First-principles data

formula	symmetry	method	result
triclinic C18H12Br2F4N2	P-1	r2SCAN+rVV10 shifted to the HSE06 gap	RI (long-wavelength limit) 1.78; clamped-ion dielectric permittivity ε(∞) 3.17; 589 nm refractive index 1.83; birefringence in the long-wavelength limit 0.444; birefringence at a wavelength of 589 nm 0.504; Abbe number 19
YNi2B2C	I4/mmm	r2SCAN meta-GGA	ε″ (interband, 0.5 eV) 17; ε″ (interband, 0.75 eV) 24; ε″ (interband, 1 eV) 20; ε″ (interband, 1.25 eV) 17; ε″ (interband, 1.5 eV) 17; ε″ (interband, 2 eV) 18